Simulation summary

formula; symmetry; case; theory; density of states within about 0.4 eV of the Fermi energy [states/eV per atom]
Co1 In6; P4/mmm; -; DFT (PBEsol); 0.611
TaNi; P63/mmc; -; r2SCAN meta-GGA; 1.041
Nb5 Te4; I4/m; gallium at the niobium position (12-fold site), site fraction 1/25; DFT (PBEsol); 0.643
P3 Ti4; I4̄3d; neutral native phosphorus interstitial, 28-atom supercell; r2SCAN meta-GGA; 0.625
ordered Zr₀.₆₂₅Ti₀.₃₇₅N; P4/mmm; tungsten at the zirconium position (site 1 of 3), x_W = 20%; BEEF-vdW; 0.428
Pt9 Sn1 Zn2; P4/mmm; neutral platinum monovacancy (site 4 of 4), 24-atom supercell; HSE06 hybrid DFT; 0.520
As1 Ba2; I4/mmm; lead at the arsenic position, site fraction 1/10; HISS; 0.361
Ca2 Ir3 Pt1 Si4; C222; aluminum at the silicon position (site 2 of 3), site fraction 1/12; r2SCAN+SOC; 0.423